Formula	Space group	Functional	Result
LaY$_{4}$Te$_{6}$	Cmcm, no. 63	r2SCAN+rVV10	net transport spin polarization along the majority-spin direction 0.00 %; root mean square Fermi velocity 4.88 10⁵ m/s; ω$_{p}$,min over all directions 1.13 eV; ρλ 33.7 10⁻¹⁶ Ω m²; ρ$_{0λ}$ along the optimal transport axis 23.2 10⁻¹⁶ Ω m²; (ρλ)_max (worst axis) 160.0 10⁻¹⁶ Ω m²
TlSnF6	R-3	r2SCAN meta-GGA	net transport spin polarization along the majority-spin direction 0.00 %; ω$_{p}$,min over all directions 0.31 eV; plasma frequency maximized over polarization directions 0.37 eV; ρλ 597.1 10⁻¹⁶ Ω m²; ρ$_{0λ}$ along the optimal transport axis 497.4 10⁻¹⁶ Ω m²; (ρλ)_max (worst axis) 663.6 10⁻¹⁶ Ω m²
CaNbO$_{3}$	Pnma, no. 62	r2SCAN+rVV10	net transport spin polarization along the majority-spin direction 0.00 %; root mean square Fermi velocity 4.88 10⁵ m/s; ω$_{p}$,min over all directions 3.88 eV; ρλ 14.9 10⁻¹⁶ Ω m²; ρ$_{0λ}$ along the optimal transport axis 13.5 10⁻¹⁶ Ω m²; (ρλ)_max (worst axis) 15.8 10⁻¹⁶ Ω m²
Sc$_{3}$HfN$_{4}$	Pm$\bar{3}$m, no. 221	r2SCAN meta-GGA	net transport spin polarization along the majority-spin direction 0.00 %; ω$_{p}$,min over all directions 5.07 eV; plasma frequency maximized over polarization directions 5.07 eV; ρλ 17.6 10⁻¹⁶ Ω m²; ρ$_{0λ}$ along the optimal transport axis 17.6 10⁻¹⁶ Ω m²; (ρλ)_max (worst axis) 17.6 10⁻¹⁶ Ω m²
LiHf$_{3}$N$_{4}$	Pm$\bar{3}$m, no. 221	r2SCAN meta-GGA	net transport spin polarization along the majority-spin direction 0.00 %; ω$_{p}$,min over all directions 5.35 eV; plasma frequency maximized over polarization directions 5.35 eV; ρλ 17.7 10⁻¹⁶ Ω m²; ρ$_{0λ}$ along the optimal transport axis 17.7 10⁻¹⁶ Ω m²; (ρλ)_max (worst axis) 17.7 10⁻¹⁶ Ω m²
Dy$_{6}$MgSc$_{2}$HfS$_{14}$	P2/m, no. 10	r2SCAN+rVV10	net transport spin polarization along the majority-spin direction 0.00 %; root mean square Fermi velocity 3.53 10⁵ m/s; ω$_{p}$,min over all directions 0.88 eV; ρλ 58.5 10⁻¹⁶ Ω m²; ρ$_{0λ}$ along the optimal transport axis 31.0 10⁻¹⁶ Ω m²; (ρλ)_max (worst axis) 168.5 10⁻¹⁶ Ω m²
Ge$_{4}$O$_{3}$F$_{9}$	R3, no. 146	r2SCAN+rVV10	net transport spin polarization along the majority-spin direction -56 %; root mean square Fermi velocity 1.50 10⁵ m/s; ω$_{p}$,min over all directions 0.28 eV; a-axis plasma frequency 0.28 eV; ω$_{p}$ (E ∥ b) 0.28 eV; ω$_{p}$,c 0.28 eV
Te$_{4}$I	R$\bar{3}$m, no. 166	r2SCAN meta-GGA	net transport spin polarization along the majority-spin direction 0.00 %; ω$_{p}$,min over all directions 5.36 eV; plasma frequency maximized over polarization directions 7.24 eV; ρλ 11.1 10⁻¹⁶ Ω m²; ρ$_{0λ}$ along the optimal transport axis 9.7 10⁻¹⁶ Ω m²; (ρλ)_max (worst axis) 15.4 10⁻¹⁶ Ω m²
Ta$_{2}$Pb$_{2}$CS$_{2}$	R$\bar{3}$m, no. 166	r2SCAN meta-GGA	net transport spin polarization along the majority-spin direction 0.00 %; ω$_{p}$,min over all directions 2.62 eV; plasma frequency maximized over polarization directions 5.83 eV; ρλ 16.2 10⁻¹⁶ Ω m²; ρ$_{0λ}$ along the optimal transport axis 13.4 10⁻¹⁶ Ω m²; (ρλ)_max (worst axis) 28.0 10⁻¹⁶ Ω m²
Po2Te	P-3m1	r2SCAN meta-GGA	net transport spin polarization along the majority-spin direction 0.00 %; ω$_{p}$,min over all directions 6.59 eV; plasma frequency maximized over polarization directions 7.02 eV; ρλ 13.8 10⁻¹⁶ Ω m²; ρ$_{0λ}$ along the optimal transport axis 12.2 10⁻¹⁶ Ω m²; (ρλ)_max (worst axis) 14.7 10⁻¹⁶ Ω m²
Li$_{2}$IrF	P6$_{3}$/mmc, no. 194	r2SCAN+rVV10	net transport spin polarization along the majority-spin direction 0.00 %; root mean square Fermi velocity 6.59 10⁵ m/s; ω$_{p}$,min over all directions 0.15 eV; ρλ 12.5 10⁻¹⁶ Ω m²; ρ$_{0λ}$ along the optimal transport axis 8.3 10⁻¹⁶ Ω m²; plasma frequency maximized over polarization directions 7.03 eV
AgZn$_{3}$	P$\bar{4}$m2, no. 115	r2SCAN meta-GGA	net transport spin polarization along the majority-spin direction 0.00 %; ω$_{p}$,min over all directions 5.14 eV; plasma frequency maximized over polarization directions 5.85 eV; ρλ 21.9 10⁻¹⁶ Ω m²; ρ$_{0λ}$ along the optimal transport axis 19.2 10⁻¹⁶ Ω m²; (ρλ)_max (worst axis) 23.5 10⁻¹⁶ Ω m²
Y$_{2}$Te$_{3}$S$_{2}$	Cmcm, no. 63	r2SCAN meta-GGA	net transport spin polarization along the majority-spin direction 0.00 %; ω$_{p}$,min over all directions 0.03 eV; plasma frequency maximized over polarization directions 7.67 eV; ρλ 20.8 10⁻¹⁶ Ω m²; ρ$_{0λ}$ along the optimal transport axis 13.6 10⁻¹⁶ Ω m²; root mean square Fermi velocity 15.46 10⁵ m/s
Ca$_{3}$ReN$_{3}$	Cmcm, no. 63	r2SCAN meta-GGA	net transport spin polarization along the majority-spin direction 0.00 %; ω$_{p}$,min over all directions 1.56 eV; plasma frequency maximized over polarization directions 1.65 eV; ρλ 47.2 10⁻¹⁶ Ω m²; ρ$_{0λ}$ along the optimal transport axis 39.1 10⁻¹⁶ Ω m²; (ρλ)_max (worst axis) 54.6 10⁻¹⁶ Ω m²
CsNa4Ba	F-43m	r2SCAN meta-GGA	net transport spin polarization along the majority-spin direction 0.00 %; ω$_{p}$,min over all directions 1.70 eV; plasma frequency maximized over polarization directions 1.70 eV; ρλ 61.0 10⁻¹⁶ Ω m²; ρ$_{0λ}$ along the optimal transport axis 61.0 10⁻¹⁶ Ω m²; (ρλ)_max (worst axis) 61.0 10⁻¹⁶ Ω m²
In$_{5}$SbTe$_{4}$	I4/mmm, no. 139	r2SCAN+rVV10	net transport spin polarization along the majority-spin direction 0.00 %; root mean square Fermi velocity 10.65 10⁵ m/s; ω$_{p}$,min over all directions 4.12 eV; ρλ 16.2 10⁻¹⁶ Ω m²; ρ$_{0λ}$ along the optimal transport axis 13.1 10⁻¹⁶ Ω m²; (ρλ)_max (worst axis) 31.7 10⁻¹⁶ Ω m²
W$_{3}$Al	Fm$\bar{3}$m, no. 225	r2SCAN meta-GGA	net transport spin polarization along the majority-spin direction 0.00 %; ω$_{p}$,min over all directions 5.82 eV; plasma frequency maximized over polarization directions 5.82 eV; ρλ 7.8 10⁻¹⁶ Ω m²; ρ$_{0λ}$ along the optimal transport axis 7.8 10⁻¹⁶ Ω m²; (ρλ)_max (worst axis) 7.8 10⁻¹⁶ Ω m²
ScTiTe$_{2}$	P$\bar{3}$m1, no. 164	r2SCAN meta-GGA	net transport spin polarization along the majority-spin direction 0.00 %; ω$_{p}$,min over all directions 1.73 eV; plasma frequency maximized over polarization directions 2.05 eV; ρλ 36.1 10⁻¹⁶ Ω m²; ρ$_{0λ}$ along the optimal transport axis 32.7 10⁻¹⁶ Ω m²; (ρλ)_max (worst axis) 45.7 10⁻¹⁶ Ω m²
MgGaAl2	P4/mmm	r2SCAN+rVV10	net transport spin polarization along the majority-spin direction 0.00 %; root mean square Fermi velocity 14.18 10⁵ m/s; ω$_{p}$,min over all directions 9.69 eV; ρλ 7.6 10⁻¹⁶ Ω m²; ρ$_{0λ}$ along the optimal transport axis 7.6 10⁻¹⁶ Ω m²; (ρλ)_max (worst axis) 7.7 10⁻¹⁶ Ω m²
K2MgGa3F12	Pn-3m	r2SCAN meta-GGA	net transport spin polarization along the majority-spin direction 0.00 %; ω$_{p}$,min over all directions 2.43 eV; plasma frequency maximized over polarization directions 2.43 eV; ρλ 50.0 10⁻¹⁶ Ω m²; ρ$_{0λ}$ along the optimal transport axis 50.0 10⁻¹⁶ Ω m²; (ρλ)_max (worst axis) 50.0 10⁻¹⁶ Ω m²
TaNbN$_{2}$	P$\bar{6}$m2, no. 187	r2SCAN meta-GGA	net transport spin polarization along the majority-spin direction 0.00 %; ω$_{p}$,min over all directions 0.89 eV; plasma frequency maximized over polarization directions 1.18 eV; ρλ 170.7 10⁻¹⁶ Ω m²; ρ$_{0λ}$ along the optimal transport axis 146.4 10⁻¹⁶ Ω m²; (ρλ)_max (worst axis) 255.5 10⁻¹⁶ Ω m²
HfNbC$_{2}$	R$\bar{3}$m, no. 166	r2SCAN meta-GGA	net transport spin polarization along the majority-spin direction 0.00 %; ω$_{p}$,min over all directions 5.75 eV; plasma frequency maximized over polarization directions 6.03 eV; ρλ 10.6 10⁻¹⁶ Ω m²; ρ$_{0λ}$ along the optimal transport axis 9.8 10⁻¹⁶ Ω m²; (ρλ)_max (worst axis) 11.0 10⁻¹⁶ Ω m²
CdIn	R-3m	r2SCAN+rVV10	net transport spin polarization along the majority-spin direction 0.00 %; root mean square Fermi velocity 15.13 10⁵ m/s; ω$_{p}$,min over all directions 7.65 eV; ρλ 9.4 10⁻¹⁶ Ω m²; ρ$_{0λ}$ along the optimal transport axis 8.3 10⁻¹⁶ Ω m²; (ρλ)_max (worst axis) 12.7 10⁻¹⁶ Ω m²
MgGe	Cmcm, no. 63	r2SCAN meta-GGA	net transport spin polarization along the majority-spin direction 0.00 %; ω$_{p}$,min over all directions 2.18 eV; plasma frequency maximized over polarization directions 5.82 eV; ρλ 31.4 10⁻¹⁶ Ω m²; ρ$_{0λ}$ along the optimal transport axis 15.3 10⁻¹⁶ Ω m²; (ρλ)_max (worst axis) 68.0 10⁻¹⁶ Ω m²